Computed values

compound & space group & system & method & result \\
\hline
rhombohedral SrSc2NbO6 & R32, no. 155 & external pressure of 6 GPa & PBE & N(EF) 0.607 states/eV per atom \\
monoclinic MgCoGe2N4 & Cm, no. 8 & - & PBE & N(EF) 0.614 states/eV per atom; spin polarization near the Fermi level -71.88 %; largest local spin magnetic moment μ_spin 1.851 Bohr magnetons \\
Ba2CuTe3 & P-6 & - & PBEsol & N(EF) 1.345 states/eV per atom \\
Ni2AgSn & Fm-3m & - & PBEsol & N(EF) 0.544 states/eV per atom; mean magnitude of the group velocity on the Fermi surface 6.374 10⁵ m/s \\
tetragonal ZrNbN2 & I41/amd, no. 141 & - & PBE & N(EF) 0.430 states/eV per atom \\
rhombohedral Ag5As & R32, no. 155 & - & PBEsol & N(EF) 0.261 states/eV per atom \\
gamma-TiCu & - & +1% equibiaxial strain in (100) & r2SCAN & N(EF) 0.595 states/eV per atom; mean magnitude of the group velocity on the Fermi surface 3.944 10⁵ m/s \\
Si4Ge3C & P-43m & -1.5% uniaxial strain along [111], other dimensions held & PBE & N(EF) 0.060 states/eV per atom; strain energy Es 2.707 meV per atom; σ (uniaxial, tension positive) -2.990 GPa \\